Simulation summary

Compound; Symmetry; Case; Functional; Remark; Result
amorphous In-Zn-O with In:Zn = 1:5; -; "O atom (bonded to 1 In and 3 Zn; to 1 In and 2 Zn without the defect; 3.61 Å from the defect) at interstitial H (charge -1; as a hydroxyl; nearest metals Zn at 2.4 Å, Zn at 2.5 Å, In at 2.6 Å, Zn at 2.7 Å and In at 2.9 Å)"; DFT (r2SCAN); "not checked against measurements; a learned potential made the glass; it may ionize in a larger cell; metals trap two of the electrons, and in HSE06 such forms are almost never as stable as charge +1; without the cell's charged background, about 0.2 eV higher per unit of positive charge; with the core hole its sign may differ"; "initial-state ΔBE(O 1s) vs. the O mean in the defect-free film -0.63 eV; initial-state ΔBE(O 1s) vs. the same atom without the defect 0.12 eV"
Sr2Bi3; Pnna, no. 52; r2SCAN-relaxed structure, c < b < a; r2SCAN + Boltzmann transport with a constant mean free path; "this method missed its lab check; without dispersion, so weakly bound layers or chains may lie too far apart; so anisotropic that a polycrystal's value can lie far from the mean"; "Hall carrier concentration n_H at 295 K (from the magnitude of the mean R_H) 0.940 ×10²² cm⁻³; μ_H(295 K) per nm of mean free path 1.59 cm2/V·s"
Si0.5Ge0.5(100)(2×1) with two F per dimer (one on each atom); -; "etch step (*Si)2SiF2 → the surface without it + SiF2(g) (SiF2 leaving; once the site has reacted with 1 F2), target Si starting with two Si–F bonds (1.59, 1.59 Å) and two Si–Si bonds (2.34, 2.34 Å), 2.34 Å bond severed, in-plane cell area 1.22 nm²"; HSE06-D3(BJ)//r2SCAN+rVV10; "its k-points omit Γ, so the gap may be too wide; one random arrangement of the alloy"; "calculated E_g of the thin slab before reaction, surface states included 1.91 eV; slab valence band maximum (VBM) including surface states, relative to vacuum, before reaction -7.38 eV; position of the slab's lowest empty level prior to reaction, with the vacuum level set to zero -5.48 eV; calculated band gap E_g of the thin slab after reaction (surface states included, any gas-phase product removed) 1.10 eV; vacuum-referenced energy of the slab's highest occupied state after reaction and desorption of any volatile product -7.34 eV; lowest unoccupied energy level of the slab relative to vacuum after the reaction step and removal of any gaseous product -6.24 eV"
cubic In2O3; -; S_O defect, charge state 0, 1×10²⁰ defects per cm³; r2SCAN + T-matrix and Boltzmann transport; this method missed its lab check; "κ_L (300 K, defect mass perturbation only) 13.4 W/m·K; κ_L (300 K, defect IFC perturbation only) 12.2 W/m·K"
*HCOOH → *CHOH + *O on CO*-precovered Ru(0001), 9.8 CO* nm⁻²; -; surface cell area 1.02 nm²; r2SCAN+rVV10//rev-vdW-DF2; not checked against measurements; reaction energy with each species adsorbed separately -0.02 eV
gaseous TiCpBr; -; name: bromo(cyclopentadienyl)titanium; ωB97M-V//ωB97X-D3(BJ); a ground state's spin is unsure; anion energy change on optimisation from the neutral molecule's geometry -0.05 eV
a-In–Ga–Zn–O with cation ratio In:Ga:Zn = 2:1:1; -; "O atom (bonded to 3 In and 1 Ga; to 2 In and 1 Ga without the defect; 3.04 Å from the defect) at an O vacancy holding one H (charge -1; as H on metal; the missing O was bonded to 3 In and 1 Zn; nearest metals Ga at 1.6 Å, In at 1.7 Å, In at 2.4 Å, Zn at 3.0 Å and In at 3.6 Å)"; DFT (r2SCAN); "such values missed their lab check; a learned potential made the glass; metals trap two of the electrons, and in HSE06 such forms are almost never as stable as charge +1"; "C_Q(¹⁷O) 4.09 MHz; electric-field-gradient (EFG) asymmetry η 0.70"
a-In–Ga–Zn–O with cation ratio In:Ga:Zn = 3:1:1; -; "O atom (bonded to 3 In; 2.75 Å from the defect) at interstitial H (charge -1; as H on metal; nearest metals In at 1.8 Å, In at 2.2 Å, Ga at 2.6 Å, In at 2.8 Å and In at 3.4 Å)"; LAK on r2SCAN geometries; "such values missed their lab check; a learned potential made the glass; usually not the lowest form at this charge; includes a lasting rearrangement of the glass"; C_Q(¹⁷O) -2.15 MHz
amorphous In-Ga-Zn oxide (In:Ga:Zn = 5:1:3); -; "O atom (bonded to 3 In and 1 Zn; to 2 In and 1 Zn without the defect; 3.92 Å from the defect) at interstitial H (charge -1; as a hydroxyl; nearest metals Zn at 2.4 Å, In at 2.6 Å, In at 2.7 Å, In at 2.7 Å and In at 2.8 Å)"; HSE06 on r2SCAN geometries; "such values missed their lab check; a learned potential made the glass; it may ionize in a larger cell; metals trap two of the electrons, and in HSE06 such forms are almost never as stable as charge +1; the sign means little, as η is near 1"; C_Q(¹⁷O) 1.96 MHz
hydroxylated monoclinic HfO2(-111), with 2.3 terminal OH and 2.3 bridging OH per nm²; -; "C atom (in C2H7OSi; bonded to 3 H and Si; one of 2 alike) of the adsorbed product of the step O-SiMe2(NMe2)* + H2O → O-SiMe2(OH)* + HNMe2 (earlier: SiMe2(NMe2)2 binds at O-H and loses NMe2 as HNMe2), coverage 0.76 per nm²"; HSE06 ΔSCF on r2SCAN+rVV10 geometries; "its lab check passed, but had no case like this; the product may have lower forms"; E_B(C 1s) (adsorbate-free surface E_vac = 0, calibrated to one experimental line) 289.35 eV
gas-phase reaction RuCp(SiH3)(CO)2 → RuCp(SiH3)(CO) + CO; -; -; a collision-limit estimate on r2SCAN-D4//PBE0-D3(BJ); not checked against measurements; "upper limit of log10 k∞ (k∞ in s⁻¹) at 200 °C -5.1; upper limit of log10 k∞ (k∞ in s⁻¹) at 300 °C -1.0; upper limit of log10 k∞ (k∞ in s⁻¹) at 400 °C 1.8"
an extra Zn atom in amorphous AlN; -; charge +1, Fermi level at mid-gap, mean over cells' lowest sites; PBEsol on r2SCAN geometries; "not checked against measurements; a learned potential made the glass"; "solution energy relative to bulk Zn 1.46 eV; formation energy with μ_Zn set to the energy of an isolated Zn atom -0.12 eV"
4H-SiC; -; P_i defect, lowest-energy structure on the migration pathway; DFT (r2SCAN); "a rival form or path lies close; not checked against measurements"; "relaxation volume ΔV_rel of the +3 charge state, Fermi energy at the valence band edge 24.5 Å^3; relaxation volume in charge state +3 with the Fermi level at the conduction band minimum 25.6 Å^3"
otherwise H-covered Si(001)-2×1; -; band of the antisymmetric Si-H stretch of SiH3 bonded to Ge (2 modes per cell) at the reacting site after the step SiH3CH3(g) → SiH3* + CH3* (at the two atoms of one dimer (bare Ge and bare Ge)), 2.4 nm² cell; rev-vdW-DF2; "not checked against measurements; the product may have lower forms"; IR intensity per cell with the field normal to the surface 2.3 km/mol
C; Fd-3m; N on C's site next to O on C's site, charge +1, atom: N with 3 C at 1.46 Å, part of the defect; r2SCAN ΔSCF; such values missed their lab check; "N 1s XPS chemical shift vs. N on the C site (q = +1) -3.31 eV; initial-state component of the N 1s XPS chemical shift, referenced to nitrogen substituting for carbon in the +1 charge state -4.01 eV; final-state relaxation contribution to the N 1s BE shift (reference: N on the C sublattice at charge +1) 0.70 eV"
monoclinic (P21/c) Hf0.5Zr0.5O2 with Ba on 3.12% of the cation sites and compensating vacancies on 1.56% of the O sites; -; clamped to the polar phase's (111) plane at 0% biaxial strain, in its own lowest orientation, one quasi-random Zr16Hf15BaO63 cell; r2SCAN+rVV10; the monoclinic phase is strongly distorted; "mean BEC of Ba 2.88 e; mean BEC of Hf 5.23 e; mean BEC of Zr 5.27 e; mean BEC of O -2.63 e"